Computed values

| Formula | Symmetry | Case | Functional | Remark | Result |
|---|---|---|---|---|---|
| SrCa2TeO6 | R-3 | - | DFT-PBEsol | - | hole conductivity effective mass (directional harmonic mean) 2.616 m₀; G_H 55.06 GPa; Hill-averaged Young's modulus 140.6 GPa; elastic constant C11 199.3 GPa; elastic constant C12 81.96 GPa |
| CrB4 | Immm | under uniaxial strain of -0.8% in the [100] direction | MACE-MPA-0 (machine-learned potential) | - | total energy per atom referenced to zero strain 0.631 meV atom⁻¹; σ_uniaxial (tensile > 0) -3.366 GPa |
| CaPdNiP2 | I-4m2 | +3.6% uniaxial strain along [001], other dimensions held | DFT-PBEsol | - | electronic DOS in a window of about ±0.2 eV centered on the Fermi energy 0.469 states/eV per atom; total energy per atom referenced to zero strain 13.42 meV atom⁻¹; σ_uniaxial (tensile > 0) 7.383 GPa |
| TeSe3O12 | P2 | shear strain of +1.5% between the [001] and [010] directions | DFT-PBEsol | without LO-TO splitting | highest Γ-point phonon frequency 733 cm-1 |
| VW2S4 | C2/m | - | DFT-HSE06 | - | volume 16.6 Å^3/atom |
| TaNiPtZn | F222 | - | DFT-PBEsol | - | theoretical band gap 0.00 eV |
| ordered Ga0.25Al0.75N | C2/m | -2% (001) biaxial strain | DFT-r2SCAN | - | lattice parameter a 9.388 Å; b 2.830 Å; length of lattice vector c 5.052 Å; crystallographic density D_x 5.178 g/cm^3; nearest-neighbor distance averaged over all atoms 1.992 Å; shortest bond length from N to its first coordination sphere 1.978 Å |
| ordered Cd0.25Hg0.25Zn0.5S | Cm | under uniaxial strain of -0.75% in the [010] direction | DFT-PBEsol | without LO-TO splitting | highest Γ-point phonon frequency 318 cm-1 |